{"formula": "diamond cubic Si", "case": "zinc–copper complex (Zn_Si–Cu_i), charge 0, spin 1/2, about Cs symmetry, nucleus: Si with 4 Si at 2.36 to 2.37 Å, 3.82 Å from the atom with the most spin, mean of 2 alike", "xc": "DD-PBE0 on HSE06 geometries", "remark": "the isotropic part lacks core polarization", "isotropic HFCC of ²⁹Si [MHz]": -10.6, "axial spin-dipolar term b of the ²⁹Si A-tensor (A∥ = a_iso + 2b) [MHz]": -3.89}
{"formula": "4-layer stack of InSe in AbbA BaaB AbbA BaaB stacking", "case": "site order: bottom to top, uppercase = anion", "xc": "r2SCAN+rVV10", "lattice const. (fixed to the 1L value) [Å]": 4.005}
{"formula": "GaN (0001) growth surface, 2×2, with N adatoms and H surface coverage", "case": "neutral Sn atom on Ga's site, surface supercell of 1.05 nm²", "xc": "rev-vdW-DF2//r2SCAN+rVV10", "remark": "r2SCAN+rVV10 missed its lab check; the dopant has lost some of that site's bonds; the polar slab has an unscreened field", "relative energy of the impurity in the third vs. the fifth atomic layer (negative if the third is more stable) [eV]": -0.79}
{"formula": "gas-phase reaction InPh3 → InPh2 + Ph", "xc": "PBE0-D3(BJ)", "remark": "not checked against measurements", "bond dissociation energy at 298 K (as an enthalpy) [kJ mol⁻¹]": 302.0, "entropy of reaction at 298 K and 1 bar [J/(mol K)]": 201}
{"formula": "gas-phase dissociation GeMe(OMe) → Ge(OMe) + CH3", "xc": "r2SCAN-D4//ωB97X-D3(BJ)", "remark": "not checked against measurements", "bond dissociation energy (BDE) at 0 K [eV]": 2.60}
{"formula": "amorphous SiO2 with 4.1 OH per nm²", "case": "reaction O-H* + O-HfCl3* → (O)2HfCl2* + HCl (later ligand exchange; following O-H* + HfCl4 → O-HfCl3* + HCl; the grafted Hf is bonded to one O and one OH of the surface), 1.45 nm² cell", "xc": "RPBE//r2SCAN+rVV10", "remark": "not checked against measurements; one patch of a glass that a learned potential made", "reaction energy ΔE_r to the isolated products [eV]": 0.14, "surface reaction energy excluding product desorption [eV]": 0.50, "energy required to desorb the gaseous product [eV]": -0.36}
{"formula": "a-InZnO (In:Zn = 1:5)", "case": "O atom (bonded to 2 In and 2 Zn; 2.71 Å from the defect) at interstitial H (charge -1; as a hydroxyl; nearest metals Zn at 2.3 Å, Zn at 2.4 Å, Zn at 2.4 Å, Zn at 2.5 Å and In at 2.8 Å)", "xc": "r2SCAN meta-GGA", "remark": "not checked against measurements; a learned potential made the glass; it may ionize in a larger cell; metals trap two of the electrons, and in HSE06 such forms are almost never as stable as charge +1; without the cell's charged background, about 0.2 eV higher per unit of positive charge; with the core hole its sign may differ", "O 1s BE shift (initial state only) vs. mean O BE of the defect-free film [eV]": 0.02, "initial-state O 1s core-level binding energy shift relative to the same atom in the defect-free structure [eV]": -0.17}
{"formula": "amorphous In-Ga-Zn-O (In:Ga:Zn = 1:3:6)", "case": "O atom (bonded to 2 Ga and 1 Zn; 3.22 Å from the defect) at interstitial H (charge +1; as a hydroxyl; nearest metals Ga at 2.4 Å, In at 2.6 Å, In at 2.6 Å, Zn at 2.7 Å and Zn at 2.9 Å)", "xc": "r2SCAN meta-GGA", "remark": "not checked against measurements; a learned potential made the glass; without the cell's charged background, about 0.2 eV higher per unit of positive charge; with the core hole its sign may differ", "O 1s BE shift (initial state only) vs. mean O BE of the defect-free film [eV]": -0.02, "initial-state O 1s core-level binding energy shift relative to the same atom in the defect-free structure [eV]": 0.21}